First-principles data

According to GGA-PBEsol, orthorhombic PtSi ((010)-plane biaxial strain: -1.5%) has a density of states within about 0.2 eV of the Fermi level of 0.222 states/eV per atom, an energy relative to the unstrained cell of 4.882 meV/atom and a mean in-plane stress, positive in tension of -3.701 GPa.
According to GGA-PBE, orthorhombic MgZr2TiBi2 (space group Immm, no. 71) (+2% (001) biaxial strain, out-of-plane dimension fixed) has a density of states within about 0.2 eV of the Fermi level of 0.697 states/eV per atom, an energy relative to the unstrained cell of 9.276 meV/atom and a mean in-plane stress, positive in tension of 3.117 GPa.
At the GGA-PBEsol level, orthorhombic FeCoPdAu (space group Pmmm, no. 47) (sheared by +3% between the [001] and [100] axes) shows a mean distance to the nearest neighbour of 2.627 Å, a shortest distance from Co to its first shell of neighbours of 2.627 Å and a longest distance from Co to its first shell of neighbours of 2.707 Å.
At the r²SCAN level, trigonal ZnHgSSe (space group P3m1, no. 156) (under 0.5 GPa pressure) shows a volume of 24.2 Å³/atom.
According to PBE+D3(BJ), monoclinic ordered Ga2S1.5Se1.5 (space group P2/m, no. 10) (keeping the Al4S3Se3 lattice) has a mean distance to the nearest neighbour of 2.430 Å and a mean distance from the Ga site to its 6 nearest neighbours of 2.547 Å.
According to PET-OMAD-S+D3(BJ) (machine-learned potential), monoclinic BiSbSeTe2 (space group C2/m, no. 12) (C2/m-ordered, unlike-pair fraction 67%) has an energy relative to the C2/m order with 56% unlike pairs of 1.147 meV/atom.
When Pd3Fe (Pm-3m) is measured, a = 3.853 Å (AuCu3 type, partially ordered, 9% Pd on Fe sites, X-ray powder diffraction). At the GGA-PBE level, L12 Pd3Fe shows a lattice constant a of 3.888 Å, a density of 10.60 g/cm³, a mean distance to the nearest neighbour of 2.749 Å, a shortest distance from Fe to its first shell of neighbours of 2.749 Å and a longest distance from Fe to its first shell of neighbours of 2.749 Å.
According to r²SCAN, trigonal In2PN (space group P3m1, no. 156) has a volume of 20.4 Å³/atom.
At the GGA-PBEsol level, tetragonal TiNbRu4Al2 (space group P4/mmm, no. 123) ((001)-plane biaxial strain: -1%) shows a density of states within about 0.2 eV of the Fermi level of 0.601 states/eV per atom, an energy relative to the unstrained cell of 3.897 meV/atom and a mean in-plane stress, positive in tension of -4.251 GPa.
At the GGA-PBEsol level, monoclinic ordered W0.75Mo0.25O3 (space group Cm, no. 8) ([100] axis strained uniaxially by -1.2%) (remark: doubtful) shows a hole mass (harmonic mean over directions) of 1.656 m_e.
According to PET-OMAD-S (machine-learned potential), monoclinic HfTa2Nb2C5 (space group Cm, no. 8) ((001)-plane biaxial strain: +0.8%) has an energy relative to the unstrained cell of 2.325 meV/atom and a mean in-plane stress, positive in tension of 4.165 GPa.
As measured, SiC (phase not stated) has a formation enthalpy of -0.325 eV/atom (298 K). According to LAK, 2H-SiC (space group P6_3mc, no. 186) (input structure: wurtzite (B4)) (remark: doubtful: it includes the strain energy of another functional's geometry) has a formation energy of -0.30 eV/atom.